DFT results

- intermetallic Co3NiAl3(11-20) surface (R3m), film 6.6 angstroms in thickness: PBEsol ⟨dNN⟩ 2.358 Å, film thickness (nucleus to nucleus) 5.820 Å, shortest interatomic distance d_min 2.287 Å
- Cd3STe2 (P3m1), (11-20) surface, 6.6 Å film: HSE06 electron affinity (EA) 3.6 eV